Computed values

The (110) surface of Dy3GaS6 (Cmc21) (ending in S over Dy) was studied in r2SCAN (remark: 4f levels left out), where its theoretical gap at face equals 2.46 eV.
Within r²SCAN with HSE06 band edges, a vanadium-on-zinc substitution in ZnO (P6_3mc) (2b position, fractional coordinates 1/3, 2/3, 0.83) (remark: further charges may be stable) is found to have a unpaired electrons (charge +3) of 0.00, a unpaired electrons (charge +2) of 1 and a unpaired electrons (charge +1) of 2.
Within r2SCAN, the (100) surface plane of InCo2Np2 (P4/mbm) (terminated by a half layer of In over Co) is found to have a surface energy of 1.40 J/m².
A nitrogen-on-oxygen substitution (N(O)) in ilmenite NbLiO3 was studied in r²SCAN with HSE06 band edges (remark: further charges may be stable), where its emission width at 300 K (electron capture at charge 0) equals 0.75 eV.